HSE gives Zn2SnGeBi4 in #82 a formation energy of 0.1 eV per atom.